{"compound": "Fe3CoNi4", "space_group": "R3m", "system": "Cu substituting for Ni (site 3 of 4), 25% Cu", "method": "DFT-PBEsol", "density of states N(E) averaged over approximately EF ± 0.4 eV [states/eV per atom]": 1.190, "near-EF spin polarization [%]": -17.27, "cell spin magnetic moment [Bohr magnetons]": 9.496, "largest single-site spin moment (m_max) [Bohr magnetons]": 2.491}
{"compound": "A15 V3Pd", "system": "platinum substituting for vanadium (Pt_V), 1 in 24", "method": "DFT-r2SCAN", "density of states N(E) averaged over approximately EF ± 0.4 eV [states/eV per atom]": 1.184}
{"compound": "Sr7Ca3", "space_group": "P-1", "system": "Y substituting for Sr (site 2 of 4), 1 in 21", "method": "DFT-r2SCAN", "density of states N(E) averaged over approximately EF ± 0.4 eV [states/eV per atom]": 1.226}
{"compound": "tetragonal Sc8InS4", "space_group": "I4/m", "method": "BLYP", "density of states N(E) averaged over approximately EF ± 0.4 eV [states/eV per atom]": 0.732}
{"compound": "tetragonal La4SnSb2", "space_group": "I-42d", "system": "gallium substituting for tin (Ga_Sn), 1 in 4", "method": "DFT (LDA)", "density of states N(E) averaged over approximately EF ± 0.4 eV [states/eV per atom]": 0.837}
{"compound": "hexagonal PdAu6Sn", "space_group": "P-6m2", "system": "neutral gold vacancy (V_Au) (site 2 of 2), 24-atom cell", "method": "HSE12s", "density of states N(E) averaged over approximately EF ± 0.4 eV [states/eV per atom]": 0.257}
{"compound": "LaAu2Ge2", "space_group": "I4/mmm", "system": "Cu substituting for Au, 1 in 10", "method": "DFT-PBEsol", "density of states N(E) averaged over approximately EF ± 0.4 eV [states/eV per atom]": 0.287}
{"compound": "tetragonal HfFeAl5", "space_group": "P4/mmm", "system": "cobalt substituting for iron (Co_Fe), 1 in 4", "method": "HSEsol", "density of states N(E) averaged over approximately EF ± 0.4 eV [states/eV per atom]": 0.273}
{"compound": "Nb2In", "space_group": "I4/mmm", "system": "Ta substituting for Nb, 1 in 18", "method": "TM", "density of states N(E) averaged over approximately EF ± 0.4 eV [states/eV per atom]": 0.868}
{"compound": "tetragonal FeRhNi6", "space_group": "P4/mmm", "system": "neutral rhodium on the iron site (Rh_Fe), 32-atom cell", "method": "r2SCAN+rVV10", "density of states N(E) averaged over approximately EF ± 0.4 eV [states/eV per atom]": 0.982, "near-EF spin polarization [%]": -66.32, "cell spin magnetic moment [Bohr magnetons]": 33.32, "largest single-site spin moment (m_max) [Bohr magnetons]": 3.223}
{"compound": "monoclinic Hf3TiSe6Te2", "space_group": "P2/m", "method": "vdW-DF-cx", "density of states N(E) averaged over approximately EF ± 0.4 eV [states/eV per atom]": 0.304}
{"compound": "Ca4RhAu3", "space_group": "R-3m", "system": "neutral Rh-on-Au antisite (14-fold site), 32-atom cell", "method": "r2SCAN+SOC", "density of states N(E) averaged over approximately EF ± 0.4 eV [states/eV per atom]": 0.432}